Calculated properties

cobalt tetrafluoride in No. 139 by r²SCAN+U → volume 12 Å3/atom
Li2UN2 in P-3m1 by r2SCAN (remark: the magnetic order is undecided) → maximum local magnetic moment 1.62 μB, Js 0.00 T, magnitude of the spin polarization at the Fermi level 0.0 %, min(E_non-FM) − EFM -2 meV per magnetic atom